| Compound | System | Functional | Remark | Result |
|---|---|---|---|---|
| Si-Si oxidation in the SiH2(OH)-Si(OH)3 silicon cluster model by H2O2(aq) | microsolvated by 3 additional H2O, etchant at 1 M, multistep oxidative route, not the lowest identified | ωB97M-V/C-PCM//B3LYP-D4 | this method missed its lab check | Gibbs energy barrier at 25 °C (largest rise from the reactants or any minimum reached first) 92.2 kJ/mol |
| missing oxygen atom in amorphous In-Zn oxide with an In-to-Zn atomic ratio of 5:1 | 174-atom supercell, sample 5 | DD-PBE0 | a learned potential made the glass; not checked against measurements; corrected for the glass's own relaxation | transition level below conduction band (+2/0, between each charge's most stable site) -0.31 eV |
| gas-phase reaction cyclo[C(CH3)CH2CH2CH2CH2CH] → cyclo[C(CH3)CCHCH2CH2CH2] + H2 | - | RPBE//PBE0-D3(BJ) | not checked against measurements | reaction enthalpy at 298 K 254.3 kJ/mol |
| In-substituted wurtzite GaN (25% cation-site substitution) | zero stress, one Ga36In12N48 SQS supercell, best unconstrained minimum-energy path found for switching 48 f.u. | HSE06 on r²SCAN+rVV10 geometries | not checked against measurements | switching barrier 106.5 meV per formula unit |